r2SCAN predicts that CaRh2Cu4 [I4/mmm] has a density of states at the Fermi level of 0.52 per eV per atom.
r2SCAN gives Nb3P [P42/n] a density of states at the Fermi level of 0.63 per eV per atom.
r2SCAN predicts that SrMnZr2N4 [Cmcm] has a density of states at the Fermi level of 0.16 per eV per atom.
r2SCAN gives Ba2CoIrGa6 [R-3m] a density of states at the Fermi level of 0.26 per eV per atom.
r2SCAN predicts that Ba3Pd7Ge4 [C2/m] has a density of states at the Fermi level of 0.51 per eV per atom.
r2SCAN gives EuNi5In [R-3m] a density of states at the Fermi level of 1.04 per eV per atom.
r2SCAN predicts that SrAg2Al2 [P4/nmm] has a density of states at the Fermi level of 0.46 per eV per atom.
r2SCAN predicts that ZrMoGa [Imma] has a density of states at the Fermi level of 0.73 per eV per atom.
r2SCAN gives Y2Rh3Ge [R-3m] a density of states at the Fermi level of 0.53 per eV per atom.
r2SCAN predicts that Mg2Ni3Zn [P63/mmc] has a density of states at the Fermi level of 0.69 per eV per atom.
r2SCAN predicts that BaAg2Al6 [P4/mmm] has a density of states at the Fermi level of 0.29 per eV per atom.
r²SCAN+rVV10 gives Y3Se4 [I4/mmm] a density of states at the Fermi level of 0.25 per eV per atom.